Computed values

According to harmonic transition-state theory on rev-vdW-DF2, the elementary step CH3C(O)CHCHCHCH* + O* → CH3C(O)CHCHCHC* + OH* on Ru(0001) (remark: this method missed its lab check on barriers; close to its periodic image, so may depend on the cell's size) has a log10 of the forward rate constant in s⁻¹ (200 °C, per site at unit coverages) of -0.9, a log10 of the forward rate constant in s⁻¹ (300 °C, per site at unit coverages) of 1.6, a log10 of the forward rate constant in s⁻¹ (400 °C, per site at unit coverages) of 3.4 and a log10 of the backward rate constant in s⁻¹ (300 °C, per site at unit coverages) of 5.2.

According to harmonic transition-state theory on rev-vdW-DF2, the reaction BH3* + Cl* → BH2* + HCl* on Mo(321) (remark: this method missed its lab check on barriers; the barrier may be too low, as DFT didn't follow the whole path) has a log10 of the forward rate constant in s⁻¹ (200 °C, per site at unit coverages) of -16.4, a log10 of the forward rate constant in s⁻¹ (300 °C, per site at unit coverages) of -10.9, a log10 of the forward rate constant in s⁻¹ (400 °C, per site at unit coverages) of -7.0 and a log10 of the backward rate constant in s⁻¹ (300 °C, per site at unit coverages) of 6.8.